{"compound": "Si", "space_group": "Fd-3m", "system": "periodically ordered alloy containing 1 As_Si per 16 Si lattice sites, cell formula Si15As, SG F-43m, charge 0, shear plane (111), shear direction [11-2], other σij = 0", "method": "DFT (r2SCAN)", "ΔV/V0 at shear strain γ = 21% [%]": -1.5, "ΔV/V0 at shear strain γ = 24.5% [%]": -2.0, "ΔV/V0 at shear strain γ = 28% [%]": -2.7, "ΔV/V0 at shear strain γ = 31.5% [%]": -3.5, "ΔV/V0 at shear strain γ = 35% [%]": -4.3, "ΔV/V0 at shear strain γ = 36.7% [%]": -4.8}
{"compound": "wurtzite AlN with Be on 16.7% of the cation sites and Sn on 16.7% of the cation sites", "system": "stress-free, one quasi-random Al32Be8Sn8N48 cell", "method": "r2SCAN+rVV10", "effective coordination number of N": 3.9, "average bond length of N [Å]": 1.899}
{"compound": "isolated neutral Sn–Xe diatomic system", "system": "lowest-lying state found, unrestricted orbitals", "method": "scalar-relativistic r2SCAN", "excess of α over β electrons at an interatomic distance of 1.6 Å": 2, "excess of α over β electrons at an interatomic distance of 1.8 Å": 2, "excess of α over β electrons at an interatomic distance of 2 Å": 2, "excess of α over β electrons at an interatomic distance of 2.2 Å": 2, "excess of α over β electrons at an interatomic distance of 2.4 Å": 2, "excess of α over β electrons at an interatomic distance of 2.6 Å": 2}
{"compound": "YMgTl", "space_group": "P-62m", "system": "after r2SCAN structural relaxation", "method": "LAK", "ballistic conductance per unit area across the (0001) plane [×10¹⁵ S/m²]": 0.101, "ballistic conductance per unit area across the (10-10) plane [×10¹⁵ S/m²]": 0.0501, "ballistic conductance per unit area across the (11-20) plane [×10¹⁵ S/m²]": 0.0490, "ballistic conductance per unit area across the (10-11) plane [×10¹⁵ S/m²]": 0.0897}
{"compound": "dangling bond of N3≡Ga• type near the Si3N4 interface with both polar faces of Al0.25Ga0.75N", "system": "0.6 Å into the Al0.25Ga0.75N from interface 1, the metal face, (0001), of Al0.25Ga0.75N against Si3N4, total charge 0, reaction: among the atoms of Ga• + HF, a step that breaks Al-H and N-H and forms H-H", "method": "LC-ωPBE", "remark": "one path at one site in one model; a carrier stays in the bands, so the reacting atoms have another charge; not checked against measurements", "energy change of the reaction (products minus reactants) [eV]": 0.91}
{"compound": "amorphous In-Ga-Zn oxide (In:Ga:Zn = 1:3:6)", "system": "O atom (neighbours Ga at 1.88 Å (which has 4 O), Zn at 2.03 Å (3 O), Zn at 2.06 Å (4 O), Zn at 2.34 Å (5 O); 2.49 Å from the defect) at an O vacancy holding one H (charge +1; as H on metal; the missing O was bonded to 1 Ga and 3 Zn; nearest metals Zn at 1.7 Å, Zn at 1.9 Å, Zn at 2.2 Å, Ga at 2.9 Å and Zn at 2.9 Å)", "method": "HSE06 ΔSCF on r2SCAN geometries", "remark": "not checked against measurements; a learned potential made the glass; without the cell's charged background, about 0.2 eV higher per unit of positive charge", "EB(O 1s) − ⟨EB(O 1s, defect-free film)⟩ [eV]": 0.41}
{"compound": "O vacancy near the interface of a HfO2 and SiO2 bilayer on Si(001), HfO2 outermost", "system": "0.1 Å into the amorphous HfO2 from interface 2, the first interface of SiO2 with HfO2, at a site bonded to 2 Hf + 1 Si", "method": "hybrid DFT (HSE06)", "remark": "one site in one model; the glass itself may hold the carrier; a nearby site is lower; a lower state of another sort isn't counted; the defect moves or rebonds away from this site; includes a wider rearrangement of the stack; not converged with the cell's size; a lower structure may be missing; this method missed its lab check; includes rebonding", "offset ΔQ of the potential energy minima in the configuration coordinate diagram, +2/0 [amu^½ Å]": 27.1}
{"compound": "the gas-phase dissociative ionization e⁻ + NI → N⁺ + I + 2 e⁻", "method": "B2GP-PLYP-D3(BJ)//ωB97X-D3(BJ)", "remark": "not checked against measurements", "thermodynamic threshold energy at 0 K [eV]": 16.02}
{"compound": "adsorbate-free Ir (111) facet", "system": "surface Ir atom (bonded to H and 9 Ir; level with the adsorbate-free surface's top heavy atom; one of 2 alike) beside reacted SiH2Cl2 (split into Cl2Si (on Ir) and 2 × H (on Ir)), adsorption density 0.98 nm⁻²", "method": "PBEsol ΔSCF on r2SCAN+rVV10 geometries", "remark": "its lab check passed, but had no case like this; other products may be lower", "binding energy of the Ir 4f7/2 photoemission line (zero at the Fermi level, calibrated using one measured line) [eV]": 60.38, "Ir 4f7/2 relative binding energy (substrate line set to zero) [eV]": -0.43}
{"compound": "In-Ga-Zn oxide (amorphous, 5:1:3 metal atomic ratio)", "system": "O atom (bonded to 2 In and 1 Zn at 2.05 to 2.16 Å), pristine structure from quench run 1", "method": "HSE06 on r2SCAN geometries", "remark": "such values missed their lab check; a learned potential made the glass; the sign means little, as η is near 1", "oxygen-17 quadrupolar coupling C_Q [MHz]": 4.19}
{"compound": "CH3-for-N substitution in a suspended h-BN monolayer", "method": "dielectric-dependent range-separated hybrid r2SCAN", "remark": "the same atoms are lower as another defect; the conduction band edge is a weakly bound state; such values missed their lab check", "trap depth Ec − Et (0/+2) [eV]": 7.30, "trap depth Ec − Et (−2/0) [eV]": 0.57}
{"compound": "amorphous HfO2 with 6.7 OH/nm²", "system": "reaction O-H* + WF6 → O-WF5* + HF, lateral cell area 1.19 nm², under 10 Pa of gas", "method": "transition-state theory on HSE06-D3(BJ)//r2SCAN+rVV10", "remark": "r2SCAN+rVV10 missed its lab check on sticking probabilities; a higher saddle may lie on the way; a lower path may exist; includes a rearrangement of the surface; one patch of a glass that a learned potential made", "log10 of the net turnover frequency in s⁻¹ at 150 °C, neglecting competing reactions": 1.3, "log10 of the net turnover frequency in s⁻¹ at 250 °C, neglecting competing reactions": 3.4, "log10 of the net turnover frequency in s⁻¹ at 350 °C, neglecting competing reactions": 4.0, "log10 of the net turnover frequency in s⁻¹ at 450 °C, neglecting competing reactions": 4.1}
{"compound": "amorphous Ga2O3", "system": "Ga atom (bonded to 4 O; 3.06 Å from the defect) at an O vacancy holding one H (charge +1; as H on metal; the missing O was bonded to 3 Ga; nearest metals Ga at 1.7 Å, Ga at 1.9 Å, Ga at 2.5 Å, Ga at 3.1 Å and Ga at 3.5 Å)", "method": "DFT (r2SCAN)", "remark": "not checked against measurements; a learned potential made the glass; without the cell's charged background, about 0.2 eV higher per unit of positive charge; with the core hole its sign may differ", "Ga 1s XPS binding energy shift (initial-state approximation) referenced to the mean of all Ga sites in the defect-free film [eV]": 0.74, "defect-induced initial-state shift in the Ga 1s binding energy of the same atom [eV]": 0.23}
{"compound": "isolated neutral Cu–Xe diatomic system", "system": "lowest-energy state found, classical scattering from the repulsive branch, as a function of c.m. collision energy", "method": "scalar-relativistic r2SCAN", "remark": "not checked against measurements", "diffusion cross-section Q⁽¹⁾ at E = 100 eV [Å²]": 4.41, "diffusion cross-section Q⁽¹⁾ at E = 300 eV [Å²]": 2.83, "diffusion cross-section Q⁽¹⁾ at E = 1000 eV [Å²]": 1.59, "diffusion cross-section Q⁽¹⁾ at E = 3000 eV [Å²]": 0.839}
{"compound": "aqueous-phase scission of the aluminum–oxygen bond in Al(OH)F(H2O)-OAl(OH)2(H2O) (a molecular model for Al2O3) by HCl", "system": "route starting with metal binding of the new group, in 1 M pre-associated etchant with 3 extra explicit solvent waters", "method": "PBE0-D3(BJ)/SMD//B3LYP-D4", "remark": "this method missed its lab check; the metal has fewer neighbors than in many solids, so may react far more easily than its film; the metal may hold too few waters; ωB97M-V's barriers on metals are below measured ones; forms with a further bridge, which can be much lower, were left out", "activation free energy at 25 °C (largest rise from the reactants or any earlier minimum) [kJ/mol]": 69.8, "log10 of the Eyring rate constant per bond (s⁻¹) at 25 °C and 1 M preassociated etchant": 0.6}
{"compound": "bare (111) face of copper", "system": "RuO4 adsorbed on a full inhibitor layer of pivalic acid (bound by tBuCOOH → C5H9O2* + ½ H2; 3.4 per nm²), less one molecule per cell,, lateral cell area 1.48 nm², under 10 Pa of gas", "method": "transition-state theory on optB88-vdW//r2SCAN+rVV10", "remark": "not checked against measurements; the inhibitors move aside, over an unknown barrier; with estimated vibrations", "log10 θ_mol,eq (fractional, non-reactive) at 250 °C": 0.0}